single Al adatom on monolayer h-BN under 3% of biaxial tension
functional: r2SCAN+rVV10
d_TS(ad–B), shortest, lowest-barrier hop: 2.94 Å
adatom height at the transition state of the easiest hop, relative to the clean surface's outermost atom: 2.82 Å
Bader charge at the transition state for the most favourable hop: 0.08 e
magnitude of the adatom's Hirshfeld spin moment at the transition state of the lowest-barrier hop: 0.79 μ_B